Q: What does r2SCAN meta-GGA give for an O atom (bonded to 1 In, 1 Ga and 2 Zn; 3.88 Å from the defect) at interstitial H (charge +1; as a hydroxyl; nearest metals In at 2.5 Å, In at 2.7 Å, In at 2.7 Å, In at 2.7 Å and Zn at 2.7 Å) in amorphous indium gallium zinc oxide with an atomic ratio of In:Ga:Zn = 2:2:1 (remark: not checked against measurements; a learned potential made the glass; includes a lasting rearrangement of the glass; without the cell's charged background, about 0.2 eV higher per unit of positive charge; with the core hole its sign may differ)?
A: The O 1s BE shift (initial state only) vs. mean O BE of the defect-free film is 0.39 eV and the defect-induced initial-state shift in the O 1s binding energy of the same atom is 0.07 eV.

Task: estimate the r2SCAN meta-GGA result for an O atom (bonded to 1 In and 3 Zn; 1.89 Å from the defect) at an O vacancy holding one H (charge -1; as H on metal; the missing O was bonded to 1 In and 2 Zn; nearest metals Zn at 1.8 Å, In at 2.1 Å, Zn at 2.8 Å, Zn at 2.8 Å and Zn at 3.0 Å) in amorphous indium gallium zinc oxide with an atomic ratio of In:Ga:Zn = 1:3:6 (remark: not checked against measurements; a learned potential made the glass; it may ionize in a larger cell; metals trap two of the electrons, and in HSE06 such forms are almost never as stable as charge +1; without the cell's charged background, about 0.2 eV higher per unit of positive charge; with the core hole its sign may differ).
Answer: O 1s BE shift (initial state only) vs. mean O BE of the defect-free film -0.21 eV and defect-induced initial-state shift in the O 1s binding energy of the same atom -0.51 eV